Calculations on CH3CH2OH adsorbed on Ru(0001) precovered with 2.5 acac per nm² (1.59 nm² cell, acac: acetylacetonate) with rev-vdW-DF2 (remark: this method missed its lab check on clean surfaces) yield an adsorption energy, with more negative values meaning stronger binding of -0.88 eV.

Calculations on SiMe3Cl adsorbed on bare tetragonal SrTiO3(001), TiO2-ended (coverage 0.83 per nm², intact) with rev-vdW-DF2//r2SCAN+rVV10 (remark: not checked against measurements; the real surface's reconstruction is left out; at best metastable, as a reacted form is lower in r2SCAN+rVV10) yield an Ead (negative values indicate attraction to the surface) of -0.65 eV.

With ωB97M-V//r2SCAN+rVV10, we obtain for SiH3(NiPr2) adsorbed on bare wurtzite ZnO(10-10) (coverage 0.75 per nm², intact) (remark: not checked against measurements; at best metastable, as a reacted form is lower in r2SCAN+rVV10) an Ead (negative values indicate attraction to the surface) of -1.48 eV.

With RPBE//rev-vdW-DF2, we obtain for SiH2Cl2 adsorbed on the Si-terminated (111) face of NiSi2 after preadsorption of 5.2 CH2CHCH2 species per nm² (surface cell area 1.15 nm²) (remark: the same calculation in rev-vdW-DF2 missed its lab check on clean surfaces; the surface itself rearranges; the layer has a lower arrangement that the search missed; the search may have missed a lower arrangement of the layer) an adsorption energy, with more negative values meaning stronger binding of 0.17 eV and a weakening of adsorption relative to the clean surface (positive if weaker) of -0.02 eV.

Calculations on Sc(Me-amd)Cp2 adsorbed on Al/Sc-terminated Al3Sc(111) precovered with 2.0 Me-amd per nm² (2.03 nm² cell, Me-amd: N,N'-dimethylacetamidinate) with RPBE//rev-vdW-DF2 (remark: the same calculation in rev-vdW-DF2 missed its lab check on clean surfaces) yield an adsorption energy, with more negative values meaning stronger binding of 0.63 eV.

With optB88-vdW//rev-vdW-DF2, we obtain for Al(CH3)Cl2 adsorbed on Al/Co-terminated CoAl(110) precovered with 13.2 Al per nm² (0.91 nm² cell) (remark: the same calculation in rev-vdW-DF2 missed its lab check on clean surfaces; a bond is so stretched that an adsorbate may be little more than its pieces) an adsorption energy, with more negative values meaning stronger binding of -2.15 eV.

Calculations on CH3 adsorbate on the Si-terminated (011) surface of IrSi (axis setting b < a < c) precovered with 8.9 Cl atoms per nm² (surface cell area 1.57 nm²) with r2SCAN+rVV10//rev-vdW-DF2 (remark: the same calculation in rev-vdW-DF2 missed its lab check on clean surfaces) yield an adsorption energy, with more negative values meaning stronger binding of -1.84 eV and a weakening of adsorption relative to the clean surface (positive if weaker) of 0.87 eV.

With RPBE//rev-vdW-DF2, we obtain for adsorbed atomic I on Si-terminated CoSi2(111) precovered with CO at 3.6 × 10¹⁴ cm⁻² (surface cell area 1.12 nm²) (remark: the same calculation in rev-vdW-DF2 missed its lab check on clean surfaces) an adsorption energy, with more negative values meaning stronger binding of -1.60 eV and a weakening of adsorption relative to the clean surface (positive if weaker) of 0.36 eV.

Calculations on InMe3 adsorbed on Ge(110), with one H on each top Ge atom (adsorbed as the whole molecule, 0.74 per square nanometre) with ωB97M-V//r2SCAN+rVV10 (remark: not checked against measurements) yield an Ead (negative values indicate attraction to the surface) of -0.50 eV.

Calculations on Ta(NtBu)(NEt2)3 adsorbed on a free monolayer of WS2 (adsorbed as the whole molecule, 0.72 per square nanometre) with rev-vdW-DF2//r2SCAN+rVV10 (remark: not checked against measurements) yield an Ead (negative values indicate attraction to the surface) of -0.98 eV.

Calculations on CH3CH2I adsorbed on the (111) face of iridium with an existing adlayer of 3.1 acac/nm² (1.61 nm² cell, acac: acetylacetonate) with r2SCAN+rVV10//rev-vdW-DF2 (remark: the same calculation in rev-vdW-DF2 missed its lab check on clean surfaces; the layer has a lower arrangement that the search missed; the search may have missed a lower arrangement of the layer) yield an adsorption energy, with more negative values meaning stronger binding of -0.42 eV.

With RPBE-D3//r2SCAN+rVV10, we obtain for CH4 on GaN(0001) with 0.75 F per top Ga atom (adsorbed as the whole molecule, 0.95 per square nanometre) (remark: not checked against measurements; the slab has an unscreened polarization field; a bond of the surface opens) an Ead (negative values indicate attraction to the surface) of -0.17 eV.

Calculations on CH4 adsorbed on bare GaP(110) (coverage 0.80 per nm², intact) with rev-vdW-DF2//r2SCAN+rVV10 (remark: the same calculation in r2SCAN+rVV10 missed its lab check) yield an Ead (negative values indicate attraction to the surface) of -0.15 eV.

With r2SCAN+rVV10, we obtain for SiHMe3 adsorbed on hydroxylated monoclinic HfO2(001), with 7.6 bridging OH per nm² (adsorbed as the whole molecule, 0.95 per square nanometre) (remark: not checked against measurements) an Ead (negative values indicate attraction to the surface) of -0.70 eV.

Calculations on SiMe3(NMe2) adsorbed on AlN(0001), with three F for every four top Al atoms (adsorbed as the whole molecule, 1.00 per square nanometre) with rev-vdW-DF2//r2SCAN+rVV10 (remark: not checked against measurements; the slab has an unscreened polarization field; a bond of the surface opens) yield an Ead (negative values indicate attraction to the surface) of -1.88 eV.

With optB88-vdW//rev-vdW-DF2, we obtain for N2 adsorbed on Mo(110) precovered with 2.3 (Cp) per nm² (1.75 nm² cell) (remark: the same calculation in rev-vdW-DF2 missed its lab check on clean surfaces) an adsorption energy, with more negative values meaning stronger binding of -1.52 eV.

Calculations on Cl2 adsorbed on fluorinated anatase TiO2(101), with 5.2 terminal F and 5.2 bridging F per nm² (coverage 0.86 per nm², intact) with RPBE-D3//r2SCAN+rVV10 (remark: not checked against measurements) yield an Ead (negative values indicate attraction to the surface) of -0.20 eV.

With optB88-vdW//rev-vdW-DF2, we obtain for Si3H8 adsorbed on the Co/Si-terminated (100) surface of CoSi precovered with 1.3 iPr-amd per nm² (1.56 nm² cell, iPr-amd: N,N'-diisopropylacetamidinate) (remark: the same calculation in rev-vdW-DF2 missed its lab check on clean surfaces; an adsorbate has partly split; an adsorbed state may be short-lived; it may split as it lands) an adsorption energy, with more negative values meaning stronger binding of -2.94 eV.

With rev-vdW-DF2//r2SCAN+rVV10, we obtain for atomic N adsorbed on bare amorphous Al2O3 (coverage 0.90 per nm²) (remark: not checked against measurements; one small patch, and a learned potential made the glass) an Ead (negative values indicate attraction to the surface) of -1.50 eV and an adsorption energy per half N2 molecule consumed, free N2 as reference of 3.66 eV.

Calculations on Rh(100) with adsorbed RhCl(PF3)2 with r2SCAN+rVV10//rev-vdW-DF2 (remark: the same calculation in rev-vdW-DF2 missed its lab check; a bond is so stretched that an adsorbate may be little more than its pieces; some starts fell apart, so it may be short-lived) yield an adsorption energy, with more negative values meaning stronger binding of -4.56 eV and a formation energy referenced to solid Rh and gas-phase HCl, HF, PH3 and H2 of -7.71 eV.

With r2SCAN+rVV10//rev-vdW-DF2, we obtain for adsorbed Si(CH3)3(N(C(CH3)(NCH3))(CH3)) on the Ni(111) surface (remark: the same calculation in rev-vdW-DF2 missed its lab check) an adsorption energy, with more negative values meaning stronger binding of -1.87 eV and an E_form using CH4, NH3, SiH4 and H2 gases as references of 3.71 eV.

Calculations on ZnEt2 adsorbed on InP(100)-(2×2), ending in P dimers with one H each (coverage 0.72 per nm², intact) with r2SCAN+rVV10 (remark: not checked against measurements) yield an Ead (negative values indicate attraction to the surface) of -0.83 eV.

With optB88-vdW//rev-vdW-DF2, we obtain for SiH3N(CH3)2 on Si-terminated tetragonal WSi2(112) with 8.0 preadsorbed Cl atoms per nm² (surface cell area 1.24 nm²) (remark: the same calculation in rev-vdW-DF2 missed its lab check on clean surfaces; the surface itself rearranges; the layer has a lower arrangement that the search missed; may include a further rebuilding of the surface) an adsorption energy, with more negative values meaning stronger binding of -0.56 eV.

Calculations on MeOH adsorbed on amorphous Ta2O5 with 4.7 OH per nm² (adsorbed as the whole molecule, 0.79 per square nanometre) with RPBE-D3//r2SCAN+rVV10 (remark: not checked against measurements; one small patch, and a learned potential made the glass; the surface is metastable, as it has a lower form) yield an Ead (negative values indicate attraction to the surface) of -0.84 eV.

Calculations on AlH3(N(CH3)3) adsorbed on Al-terminated Al3Ti(110) precovered with 17.9 Ti per nm² (1.4 nm² cell) with optB88-vdW//rev-vdW-DF2 (remark: the same calculation in rev-vdW-DF2 missed its lab check on clean surfaces; the program warned about an electronic state; an adsorbed state may be short-lived; it may split as it lands) yield an adsorption energy, with more negative values meaning stronger binding of -4.17 eV and a weakening of adsorption relative to the clean surface (positive if weaker) of -2.79 eV.

Calculations on CH3F* on Si-terminated Mo5Si3(110) with rev-vdW-DF2 (remark: this method missed its lab check) yield an adsorption energy, with more negative values meaning stronger binding of -0.21 eV and an E_form (ref. CH4(g), HF(g), H2(g)) of 0.90 eV.

Calculations on H2 adsorbed on bare hexagonal La2O3(0001) (coverage 0.83 per nm², intact) with HSE06-D3//r2SCAN+rVV10 yield an Ead (negative values indicate attraction to the surface) of -0.13 eV.

With r2SCAN+rVV10//rev-vdW-DF2, we obtain for SiH2Cl2 adsorbed on the mixed nickel/silicon-terminated (111) face of NiSi already covered with 8.6 CO species per square nanometer (surface cell area 1.16 nm²) (remark: the same calculation in rev-vdW-DF2 missed its lab check on clean surfaces; the surface itself rearranges) an adsorption energy, with more negative values meaning stronger binding of -0.43 eV and a weakening of adsorption relative to the clean surface (positive if weaker) of -0.01 eV.

Calculations on adsorbed SiH2I2 on hydroxylated bixbyite-type In2O3(111), 3.4 bridging OH/nm² (adsorbed as the whole molecule, 0.56 per square nanometre) with rev-vdW-DF2//r2SCAN+rVV10 (remark: not checked against measurements; at best metastable, as a reacted form is lower in r2SCAN+rVV10) yield an Ead (negative values indicate attraction to the surface) of -1.10 eV.

Calculations on O2 on fluorinated rutile GeO2(110) (5.6 terminal F and 5.6 bridging F per nm²) (adsorbed as the whole molecule, 0.93 per square nanometre) with RPBE-D3//r2SCAN+rVV10 (remark: not checked against measurements; depends on the slab's thickness) yield an Ead (negative values indicate attraction to the surface) of -0.08 eV.

With rev-vdW-DF2, we obtain for Al(CH3)2Cl adsorbed on Al-terminated γ-TiAl(110) precovered with 3.7 CH3CH(CH3)O per nm² (1.37 nm² cell) (remark: this method missed its lab check on clean surfaces; an adsorbed state may be short-lived; the search may have missed a lower arrangement of the layer) an adsorption energy, with more negative values meaning stronger binding of -0.47 eV.

With optB88-vdW//rev-vdW-DF2, we obtain for cyclo[CH2CH2CHCHCHCHCHCH] adsorbed on an Al/Cu-terminated η2-CuAl(001) slab (axes b < c < a) (remark: the same calculation in rev-vdW-DF2 missed its lab check) an adsorption energy, with more negative values meaning stronger binding of -2.79 eV and a ΔE_form (ref. CH4(g) and H2(g)) of 7.17 eV.